Simulation summary

| Crystal | Space group | System | Theory | Remark | Result |
|---|---|---|---|---|---|
| a-InGaO (In:Ga = 3:1) | - | In atom (with a share of the trapped electrons; neighbours O at 2.08, 2.12, 2.27 and 2.29 Å; nearest metal In at 3.04 Å; 1.71 Å from the defect) at an O vacancy (charge 0; the missing O was bonded to 3 In; nearest metals In at 1.7 Å, In at 2.0 Å, In at 2.1 Å, In at 3.7 Å and In at 3.7 Å) | LAK ΔSCF on r²SCAN geometries | not checked against measurements; a learned potential made the glass; the structure isn't a minimum in HSE06; it may ionize in a larger cell | core-level In 3d binding-energy shift (relative to its element's mean in the defect-free film) -0.51 eV |
| gaseous Ga(GeH3)Cl2 | - | name: dichloro(germyl)gallium | ωB97M-V without VV10//ωB97X-D3(BJ) | - | dipole moment 2.78 D |
| β-Si₃N₄ | - | substitutional scandium on the silicon site, M_tot = 1 μ_B at q = 0, M_tot = 0 μ_B at q = -1 | HSE06 | from an extrapolated curve; such values missed their lab check | relaxation energy (charge 0, from the geometry of charge -1) 0.65 eV; Huang Rhys factor (charge 0, from the geometry of charge -1) 9.3 |
| ferroelectric orthorhombic HfO₂ | - | substitutional vanadium on the hafnium site | HSE06 | less sure for a partly filled d or f shell; the host's gap may be too narrow; this method missed its lab check | transition level above valence band (+1/0) 1.71 eV; transition level below conduction band (+1/0) 4.37 eV; transition level above valence band (0/-1) 2.48 eV; transition level below conduction band (0/-1) 3.59 eV; transition level above valence band (-1/-2) 4.60 eV; transition level below conduction band (-1/-2) 1.47 eV |
| α-Al₂O₃ | - | silicon–vacancy complex (Si_Al–V_Al), charge state -2 | r²SCAN | - | Bader charge of Al (one atom 5.5 Å from the defect's centre) 2.52 e; Bader charge of Al (one atom 5.9 Å from the defect's centre) 2.50 e |
| BN | F-43m | interstitial Ti, in the lowest form on its migration path | PBEsol | a rival form or path lies close; not checked against measurements | relaxation volume (charge +2, Fermi level at the valence band top) 19.1 Å³; relaxation volume (charge +2, Fermi level at the conduction band bottom) 20.0 Å³ |
| gaseous SnH2Et | - | name: ethyldihydridotin | ωB97M-V//ωB97X-D3(BJ) | - | Sn 5p share of the orbital emptied by vertical ionization 69 %; Sn 5s share of the orbital emptied by vertical ionization 11 %; H 1s share of the orbital emptied by vertical ionization 8 %; C 2p share of the orbital emptied by vertical ionization 8 %; root-mean-square radius of the orbital emptied by vertical ionization 1.9 Å |
| amorphous TiO₂ surface bearing 4.1 OH groups per nm² | - | reaction O-H* + MoO2Cl2 → O-MoO2Cl* + HCl, 10 Pa gas pressure, 1.46 nm² cell | transition-state theory on optB88-vdW//r²SCAN+rVV10 | r2SCAN+rVV10 missed its lab check on sticking probabilities; a higher saddle may lie on the way; one patch of a glass that a learned potential made | Arrhenius activation energy of the reaction from the adsorbed state (250 °C) 0.36 eV; log10 of the rate constant of the reaction from the adsorbed state in s⁻¹ (250 °C) 10.1; log10 of the reverse rate constant in s⁻¹ (250 °C) 10.3; log10 of the reaction probability per collision (250 °C) 0.0 |